Computed values

## amorphous Ga-Zn-O with Ga:Zn = 1:5, Zn atom (bonded to 4 O; 3.49 Å from the defect) at an O vacancy holding two H (charge 0; as two H on metals; the missing O was bonded to 1 Ga and 3 Zn; nearest metals Zn at 1.6 Å, Ga at 2.0 Å, Zn at 2.2 Å, Zn at 2.3 Å and Ga at 3.3 Å)
LAK on r2SCAN geometries results
remark: such values missed their lab check; a learned potential made the glass
quadrupole coupling C_Q of ⁶⁷Zn: 21.3 MHz

## bilayer of GaSe-type Ga2SSe (S-Ga-Ga-Se from the bottom) on GaSe in AbbA CbbC stacking, sites lettered from the bottom, anions in capitals, strained to a common lattice
DFT-LDA results
remark: not checked against measurements
energy relative to AbbA BaaB stacking: -0.67 meV per unit cell
interlayer spacing between the facing atomic planes: 3.005 Å
electrostatic potential step (vacuum above minus below): 196.6 mV
interlayer shear mode of rigid layers: 15.7 cm-1
interlayer breathing mode of rigid layers: 24.4 cm-1

## amorphous Al2O3 between Mo(110) electrodes with 6.2 more O per nm², Mo atom (bonded to 1 C at 2.18 Å, 1 O at 2.47 Å and 6 Mo at 2.54 to 3.19 Å; bonded to the added C; in the electrode's outer plane) at interstitial C (in the electrode's outer plane) in a stack
PBEsol ΔSCF on r2SCAN geometries results
remark: atoms' shifts narrowly missed their lab check; one small model of the interface; the stack has a lower, rebuilt form; includes a wider rearrangement of the stack
core-level Mo 3d5/2 binding energy (from the Fermi level, calibrated to one measured line): 228.08 eV
core-level Mo 3d binding-energy shift (relative to the mean line inside the electrode without the defect): -0.04 eV
initial-state part of the Mo 3d shift (relative to the mean line inside the electrode without the defect): 0.08 eV
final-state (screening) part of the Mo 3d shift (relative to the mean line inside the electrode without the defect): -0.12 eV

## stepped W(110) surface with a single Nb adatom at a close-packed step
r2SCAN+rVV10 results
remark: the slab's magnetism may be an artefact
distance to the nearest W atom (at the step's foot): 2.52 Å
Bader charge (at the step's foot): 0.47 e
magnitude of its Hirshfeld spin moment (at the step's foot): 0.00 μB

## perovskite-phase SrTiO3 with Nd occupying 2 of the Sr sites and Al occupying 2 of the Ti sites in 8 formula units, one quasi-random cell, stress-free, space group Cm, pseudocubic axes a ≤ b ≤ c
PBEsol on r2SCAN+rVV10 geometries results
remark: not checked against measurements
mean Born effective charge of Nd along a: 4.18 e
mean Born effective charge of Nd along b: 4.04 e
mean Born effective charge of Nd along c: 4.04 e
mean Born effective charge of Sr along a: 2.52 e
mean Born effective charge of Sr along b: 2.64 e
mean Born effective charge of Sr along c: 2.64 e

## rearranged form of amorphous Si3N4 with F and NH, one impact of a neutral 50 eV Ar atom, incident at 30° from the normal, on a line that passes 0.63 Å from N 1.0 Å below the top and 1.27 Å from H 0.8 Å below the top, slab at 0 K, depths below the host's highest atom, negative above it
r2SCAN molecular dynamics results
remark: the slab is thin for this impact; one trajectory, not a mean; a learned potential made the glass
depth of the projectile (at 24.2 fs): -0.28 Å
depth of the projectile (at 28 fs): 0.00 Å
depth of the projectile (at 51.1 fs): 0.34 Å
depth of the projectile (at 89.9 fs): -0.16 Å
depth of the projectile (at 110.1 fs): -0.66 Å
depth of the projectile (at 146.5 fs): -1.74 Å

## hydroxylated α-Al2O3(0001), with 15.3 bridging OH per nm², band of the O-H stretch of hydrogen-bonded OH bonded to two Al (the lower in wavenumber of 2 such; one mode per cell) at the reacting site after the step O-H* + MoOCl4 → O-MoOCl3* + HCl, 1.4 nm² cell
rev-vdW-DF2 results
remark: not checked against measurements; the product may have lower forms
infrared intensity (per cell, field normal to the surface): 75 km/mol

## amorphous Ga-Zn-O with Ga:Zn = 5:1, O atom (bonded to 2 Ga and 1 Zn at 1.83 to 2.03 Å), defect-free, quenched sample 6
LAK on r2SCAN geometries results
remark: such values missed their lab check; a learned potential made the glass
quadrupole coupling C_Q of ¹⁷O: 3.78 MHz

## otherwise uncovered (110) surface of GaAs, reaction AsH2C(CH3)3(g) + CH3* → AsHC(CH3)3* + CH4(g) (exchange with a surface group; the molecule's H atom bonds to the surface group's C atom, and the rest of the molecule stays on the surface) at a surface Ga atom, a neighbouring As bears H, 1.35 nm² cell
r2SCAN+rVV10 results
zero-point correction to the activation barrier (from the adsorbed state): -0.08 eV
zero-point correction to the transition-state energy (relative to the separated reactants): -0.06 eV
zero-point correction to the adsorption energy before reaction: 0.01 eV
zero-point correction to the reaction energy (from the separated reactants to the separated products): 0.03 eV

## (001)-oriented polar orthorhombic HfO2 (space group Pca2_1) between short-circuited titanium-terminated TiN(111) electrodes, 8 cation planes thick, rock-salt TiN strained to fit the film, abrupt single-domain model, polarization counted from cubic fluorite, with 1/2 O removed for each outermost cation at its top interface, polarized toward the top interface
LDA on r2SCAN+rVV10 geometries results
remark: the same calculation in HSE06 missed its lab check; electrons in the film probably pin an interface's barrier
electron barrier (interface that the polarization points away from): 0.79 eV
electron barrier (interface that the polarization points toward): 0.34 eV
hole barrier (interface that the polarization points away from): 3.47 eV
hole barrier (interface that the polarization points toward): 3.92 eV

## GaN, N-site As next to Ga-site Be (As_{N}–Be_{Ga}), charge 0, Cs symmetry
r2SCAN meta-GGA results
mean distance from Be to 3 N neighbours (for the defect's Be): 1.731 Å
net spin moment: 1 μB

## V_As defect in the vicinity of the interface between Al2O3 and the In-terminated (001) surface of InAs, 8.2 Å into the InAs from interface 2, the lower cation-terminated (001) face of InAs against Al2O3, at a site bonded to 4 In
HSE06 hybrid DFT results
remark: one site in one model
net spin moment (charge state 0): 1 μB
shortest distance across the vacancy, In-In (charge state 0): 3.14 Å
largest Hirshfeld spin of one atom, on In (charge state 0): 0.28 μB